Calculated properties

Formula, Symmetry, Case, Theory, Remark, Electron band mass [mₑ]
CdZn4S2Se3, "Imm2, no. 44", -2% biaxial strain in the (100) plane, r²SCAN, -, 0.15
C6H4S4, "P21/c, no. 14", at 4.5 GPa, PBEsol+D3(BJ), -, 1.00
Sn4AtI7, "Cm, no. 8", on the lattice of Pb4AtI7, r²SCAN, -, 0.34
Sr2Te3, "P-1, no. 2", -, HSE, -, 0.21
C20H10N2, "P-1, no. 2", -, r²SCAN+rVV10, -, 3.02
CdZnTe2, "P-4m2, no. 115", -, GGA-PBEsol, -, 0.07
LiIO3, P63, -, GGA-PBEsol, -, 0.75
SrPbCl6, "R-3, no. 148", -, GLLB-SC, -, 1.32
La6SiC2I6, C2/m, -, vdW-DF-C09, doubtful, 0.52
GeSc4Se7, P-3m1, -, TASK, -, 1.03
Ga2Si2Se7, "C2/m, no. 12", -, HSEsol, -, 0.42
Li2BaCrO4, "I-42m, no. 121", -, AM05+U, -, 1.72
AgGaCl3Br, "P1, no. 1", -, GGA-PBEsol, -, 0.45
InB2N3, "P63/m, no. 176", at 3 GPa, DFT-LDA, -, 0.25
r-BN, R3m, at 3 GPa, r²SCAN+rVV10, -, 0.46
KLiNb2S6, "R3, no. 146", -, GGA-PBEsol, -, 1.10
C4H8N3O4As, "P1, no. 1", at 2 GPa, r²SCAN+D3(BJ), doubtful, 2.35
SrY2Cl8, "P4/mmm, no. 123", -, r²SCAN, -, 1.03
Na4TeO5, I4, +0.5% biaxial strain in the (110) plane, HSE, -, 0.48
CaCdPH, "P63mc, no. 186", -1% biaxial strain in the (0001) plane, r²SCAN-L, -, 0.50
CuCNTe, "P63mc, no. 186", -, DFT-LDA, -, 0.68
Cs2AuH5, "I4mm, no. 107", -, TASK, -, 0.96
CsAgO2, "Pmmm, no. 47", -, HSE, -, 0.91
C5H8Te3, C2/c, -, DFT-LDA, -, 0.86